Task: estimate the r2SCAN+rVV10 result for ScCdSn in I4/mmm.
Answer: mean surface energy of the equilibrium morphology 0.99 J/m2, Wulff shape flatness 1.13, elongation of the Wulff shape 1, sphericity Ψ of the equilibrium particle shape 0.89 and energy of formation of a 5 nm nanocrystal -0.289 eV/atom

Q: What does DFT-PBEsol give for Ti3Se4 in P63/m, no. 176 (face: (0 0 1))?
A: The mean surface energy of the equilibrium morphology is 0.79 J/m2, the Wulff shape flatness is 1, the elongation of the Wulff shape is 1.06, the sphericity Ψ of the equilibrium particle shape is 0.95, the energy of formation of a 5 nm nanocrystal is -1.147 eV/atom and the {001} Wulff area fraction is 0.0 %.

Q: What does DFT (r2SCAN) give for BaGa2As2 in P21/c, no. 14?
A: The mean surface energy of the equilibrium morphology is 0.47 J/m2, the dominant facet family's share of the equilibrium crystal shape (ECS) area is 61 %, the Wulff shape flatness is 1.27, the elongation of the Wulff shape is 1.01, the sphericity Ψ of the equilibrium particle shape is 0.83 and the energy of formation of a 5 nm nanocrystal is -0.699 eV/atom.

Q: What does r2SCAN+U give for MnSc2O4 in Fd-3m, no. 227?
A: The mean surface energy of the equilibrium morphology is 1.42 J/m2, the dominant facet family's share of the equilibrium crystal shape (ECS) area is 50 %, the Wulff shape flatness is 1, the elongation of the Wulff shape is 1, the sphericity Ψ of the equilibrium particle shape is 0.93 and the energy of formation of a 5 nm nanocrystal is -3.240 eV/atom.

Task: estimate the DFT (r2SCAN) result for Fe8Ga in R-3, no. 148.
Answer: mean surface energy of the equilibrium morphology 2.379 J/m2, Wulff shape flatness 1, elongation of the Wulff shape 1.01, sphericity Ψ of the equilibrium particle shape 0.97 and energy of formation of a 5 nm nanocrystal 0.155 eV/atom

Q: What does DFT-PBEsol give for BaScO3 in Pm-3m, no. 221 (remark: with most of the surface rearranged)?
A: The mean surface energy of the equilibrium morphology is 0.815 J/m2, the Wulff shape flatness is 1, the elongation of the Wulff shape is 1, the sphericity Ψ of the equilibrium particle shape is 0.97 and the energy of formation of a 5 nm nanocrystal is -2.790 eV/atom.

Q: What does DFT-PBEsol give for famatinite Cu3SbS4 in I-42m?
A: The mean surface energy of the equilibrium morphology is 0.353 J/m2, the dominant facet family's share of the equilibrium crystal shape (ECS) area is 53 %, the Wulff shape flatness is 1.05, the elongation of the Wulff shape is 1, the sphericity Ψ of the equilibrium particle shape is 0.92 and the energy of formation of a 5 nm nanocrystal is -0.202 eV/atom.

Task: estimate the DFT (r2SCAN) result for Ti2Ta3Mo4 in I4/mmm, no. 139.
Answer: mean surface energy of the equilibrium morphology 2.25 J/m2, dominant facet family's share of the equilibrium crystal shape (ECS) area 38.2 %, Wulff shape flatness 1.64, elongation of the Wulff shape 1, sphericity Ψ of the equilibrium particle shape 0.88 and energy of formation of a 5 nm nanocrystal 0.183 eV/atom